Calculated properties

Compound  Space group  Method  Average volume per atom [Å³/atom]
CuMo  P4/mmm  PBEsol  13.3